HSE06 on r2SCAN geometries predicts that an O atom (bonded to 1 In, 1 Ga and 1 Zn; to 1 In, 1 Ga and 2 Zn without the defect; 2.19 Å from the defect) at an O vacancy (charge +2; the missing O was bonded to 1 In, 1 Ga and 1 Zn; nearest metals Zn at 2.0 Å, Ga at 2.3 Å, In at 2.5 Å, Ga at 3.1 Å and Ga at 3.3 Å) in amorphous InGaZnO<sub>4</sub> (a-InGaZnO<sub>4</sub>) (remark: such values missed their lab check; a learned potential made the glass) has a NQCC C_Q for ¹⁷O of 4.28 MHz.